{"compound": "monoclinic HfO2", "space_group": "P21/c", "system": "Pb on Hf's site, net spin 1 μB at charge +1 and 0 μB at charge 0", "method": "DD-r²SCAN", "remark": "the host also self-traps holes; such values missed their lab check", "vertical photoionization energy for hole emission from charge state +1 [eV]": 1.99}